formula; symmetry; functional; result
Ba2ZnNpO6; Fm-3m, no. 225; r²SCAN+U; "Ba 5p orbital occupancy per atom 5.9; centroid of the occupied Ba 5p PDOS (E_VBM = 0) -11.05 eV; Zn 3d orbital occupancy per atom 9.9; centroid of the occupied Zn 3d PDOS (E_VBM = 0) -4.65 eV; Np 6d orbital occupancy per atom 1.8; centroid of the occupied Np 6d PDOS (E_VBM = 0) -3.33 eV"
Ta3Cr8Al; P3m1, no. 156; r2SCAN meta-GGA; "real part of the dielectric function at 633 nm 8.2; imaginary part of the dielectric constant at a wavelength of 633 nm 35"
Li9Al4Sn5; P-3m1, no. 164; r2SCAN meta-GGA; "real part of the dielectric function at 633 nm 7.9; imaginary part of the dielectric constant at a wavelength of 633 nm 24"
K2LaBiS4; P2/m; r²SCAN+rVV10; "minimum Bi–S interatomic distance 2.85 Å; minimum La–S interatomic distance 2.89 Å; minimum K–S interatomic distance 3.18 Å"